compound & space group & functional & result \\
\hline
monoclinic Sr₃Si₂P₄ & C2/c & PBEsol+D3 & mean electron effective mass 0.39 electron masses \\
orthorhombic Fe₂PtNi & Cmmm & DFT-PBEsol & lattice constant a 5.137 Å; lattice constant b 7.335 Å; lattice constant c 2.612 Å; density 12.33 g/cm³; mean distance to the nearest neighbour 2.568 Å; shortest distance from Fe to its first shell of neighbours 2.568 Å \\
rhombohedral WNbCSi & R3m & DFT-PBE & formation energy -0.17 eV per atom \\
AlScFe2O6 & R3 & DFT-PBE & calculated smallest direct gap 0.899 eV \\